Ba2AgIrO6 (Fm-3m) by r²SCAN -> Ag atomic magnetic moment μ(Ag) 0.38 Bohr magnetons, Ir atomic magnetic moment μ(Ir) 1.08 Bohr magnetons, O atomic magnetic moment μ(O) 0.24 Bohr magnetons
SnIrTe (#14) by HSE -> computed minimum direct band gap 1.19 eV, computed SOC-corrected band gap 0.89 eV, computed direct gap E_g,dir with spin-orbit coupling included 1.17 eV
Sr₃Cu₂In₃ (#12) by r²SCAN -> real relative permittivity (n² − k²) at 633 nm -7.1, imaginary part of the dielectric constant at a wavelength of 633 nm 12
Cu₂ZnGeSe₄ (#82) by r²SCAN with spin–orbit coupling -> spin-orbit split-off energy 0.15 eV, spin splitting ΔE_VB 0.00 meV, spin-splitting parameter α of the valence band 0.13 eV Å, spin splitting Δ_CB 0.00 meV, conduction-band spin-splitting coefficient α 0.15 eV Å